{"compound": "zinc-blende BeTe", "method": "r²SCAN", "hydrostatic piezoelectric coefficient [pC/N]": 0.0, "largest piezoelectric shear coefficient [pC/N]": 4.8, "largest coupling of a shear thickness vibration [%]": 1.6, "sensing figure of a clamped film [GV/m]": 3.46}